First-principles data

crystal  symmetry  case  expt.  theory  remark  calculated smallest direct gap [eV]
zinc blende CdSe  F-43m, #216  -  band gap = 1.7 eV (zincblende, 300 K)  PBEsol0  -  1.796
ordered Hf<sub>0.25</sub>Zr<sub>0.75</sub>S<sub>2</sub>  C2/c, #15  -  -  PBEsol  -  0.841
MgInAlO<sub>4</sub>  R3m, #160  -1% uniaxial strain along [1-100]  -  r2SCAN  -  3.544
BAs  F-43m, #216  on the lattice of BP  unstrained BAs (F-43m): smallest direct gap = 4.12 eV (298 K, ellipsometry)  HSE06  -  4.360
ordered W<sub>0.5</sub>Mo<sub>0.5</sub>Te<sub>2</sub>  P-6m2, #187  -  -  r2SCAN  -  0.993
La<sub>2</sub>ScAl<sub>3</sub>O<sub>9</sub>  Cmmm, #65  on the lattice of La2YAl3O9  -  PBE  -  2.424
LiH  Fm-3m, #225  -  -  LDA  -  2.544
ordered Si<sub>0.5</sub>Ge<sub>0.25</sub>Sn<sub>0.25</sub>  Pmm2, #25  -  -  PBE0  doubtful: the step to a band edge, which was taken from another method's bands, may not hold here  1.525